First-principles data

a parallel vdW bilayer with the lower MoS<sub>2</sub> layer on AbA sites and the upper WS<sub>2</sub> layer on BcB sites (stacking read from the bottom up, capitals denote anions, lattice-matched by strain, electrostatically doped in a symmetric double-gate geometry, carrier temperature 300 K, ions clamped) was studied in r²SCAN+rVV10 (remark: not checked against measurements; rough if the carriers fill a light pocket), where its height of the Fermi level above the top of the valence band at 3×10¹³ holes per square centimeter equals -71 meV, its height of the Fermi level above the top of the valence band at 1×10¹³ holes per square centimeter equals -10 meV, its height of the Fermi level above the top of the valence band at 0.3×10¹³ holes per square centimeter equals 30 meV, its Fermi level (CBM set to zero) when doped with 0.3×10¹³ electrons per square centimetre equals -26 meV, its Fermi level (CBM set to zero) when doped with 1×10¹³ electrons per square centimetre equals 15 meV and its Fermi level (CBM set to zero) when doped with 3×10¹³ electrons per square centimetre equals 64 meV.
Within rev-vdW-DF2 with spin-orbit coupling, a van der Waals stack of two oppositely oriented ZrSe<sub>2</sub> monolayers in the AbC AcB arrangement (site letters run upward, cations lowercase and anions uppercase, doped between two symmetric gate electrodes, Fermi statistics at 300 K, nuclei fixed) (remark: not checked against measurements; rough if the carriers fill a light pocket) is found to have a height of the Fermi level above the top of the valence band at 3×10¹³ holes per square centimeter of -219 meV, a height of the Fermi level above the top of the valence band at 1×10¹³ holes per square centimeter of -114 meV, a height of the Fermi level above the top of the valence band at 0.3×10¹³ holes per square centimeter of -42 meV, a Fermi level (CBM set to zero) when doped with 0.3×10¹³ electrons per square centimetre of -53 meV, a Fermi level (CBM set to zero) when doped with 1×10¹³ electrons per square centimetre of -22 meV and a Fermi level (CBM set to zero) when doped with 3×10¹³ electrons per square centimetre of 11 meV.
Within r²SCAN+rVV10, 4-layer WS<sub>2</sub> with AbA BcB AbA BcB stacking (site letters run upward, cations lowercase and anions uppercase, doped between two symmetric gate electrodes, Fermi statistics at 300 K, nuclei fixed) (remark: not checked against measurements; rough if the carriers fill a light pocket) is found to have a height of the Fermi level above the top of the valence band at 3×10¹³ holes per square centimeter of -96 meV, a height of the Fermi level above the top of the valence band at 1×10¹³ holes per square centimeter of -25 meV, a height of the Fermi level above the top of the valence band at 0.3×10¹³ holes per square centimeter of 19 meV, a Fermi level (CBM set to zero) when doped with 0.3×10¹³ electrons per square centimetre of -83 meV, a Fermi level (CBM set to zero) when doped with 1×10¹³ electrons per square centimetre of -38 meV and a Fermi level (CBM set to zero) when doped with 3×10¹³ electrons per square centimetre of 15 meV.
Within LDA, a 4-layer stack of MoS2 in AbA BcB CaC AbA stacking (sites lettered from the bottom, anions in capitals, doped by two symmetric gates, carriers at 300 K, atoms held fixed) (remark: not checked against measurements; rough if the carriers fill a light pocket) is found to have a height of the Fermi level above the top of the valence band at 3×10¹³ holes per square centimeter of -96 meV, a height of the Fermi level above the top of the valence band at 1×10¹³ holes per square centimeter of -23 meV, a height of the Fermi level above the top of the valence band at 0.3×10¹³ holes per square centimeter of 21 meV, a Fermi level (CBM set to zero) when doped with 0.3×10¹³ electrons per square centimetre of -70 meV, a Fermi level (CBM set to zero) when doped with 1×10¹³ electrons per square centimetre of -37 meV and a Fermi level (CBM set to zero) when doped with 3×10¹³ electrons per square centimetre of -3 meV.
an antiparallel bilayer of MoSe2 on WSe2 in AbA CbC stacking (sites lettered from the bottom, anions in capitals, strained to a common lattice, doped by two symmetric gates, carriers at 300 K, atoms held fixed) was studied in rev-vdW-DF2 (remark: not checked against measurements; rough if the carriers fill a light pocket), where its height of the Fermi level above the top of the valence band at 3×10¹³ holes per square centimeter equals -27 meV, its height of the Fermi level above the top of the valence band at 1×10¹³ holes per square centimeter equals 18 meV, its height of the Fermi level above the top of the valence band at 0.3×10¹³ holes per square centimeter equals 55 meV, its Fermi level (CBM set to zero) when doped with 0.3×10¹³ electrons per square centimetre equals -74 meV, its Fermi level (CBM set to zero) when doped with 1×10¹³ electrons per square centimetre equals -41 meV and its Fermi level (CBM set to zero) when doped with 3×10¹³ electrons per square centimetre equals -6 meV.
a van der Waals stack of two oppositely oriented SnS<sub>2</sub> monolayers in the AbC AcB arrangement (site letters run upward, cations lowercase and anions uppercase, doped between two symmetric gate electrodes, Fermi statistics at 300 K, nuclei fixed) was studied in r²SCAN+rVV10 (remark: not checked against measurements; rough if the carriers fill a light pocket), where its height of the Fermi level above the top of the valence band at 3×10¹³ holes per square centimeter equals 15 meV, its height of the Fermi level above the top of the valence band at 1×10¹³ holes per square centimeter equals 47 meV, its height of the Fermi level above the top of the valence band at 0.3×10¹³ holes per square centimeter equals 79 meV, its Fermi level (CBM set to zero) when doped with 0.3×10¹³ electrons per square centimetre equals -38 meV, its Fermi level (CBM set to zero) when doped with 1×10¹³ electrons per square centimetre equals 2 meV and its Fermi level (CBM set to zero) when doped with 3×10¹³ electrons per square centimetre equals 55 meV.
Within LDA, a 3-layer stack of BN in Ab Bc Ca stacking (site letters run upward, cations lowercase and anions uppercase, doped between two symmetric gate electrodes, Fermi statistics at 300 K, nuclei fixed) (remark: not checked against measurements; rough if the carriers fill a light pocket) is found to have a height of the Fermi level above the top of the valence band at 3×10¹³ holes per square centimeter of 1 meV, a height of the Fermi level above the top of the valence band at 1×10¹³ holes per square centimeter of 26 meV and a height of the Fermi level above the top of the valence band at 0.3×10¹³ holes per square centimeter of 54 meV.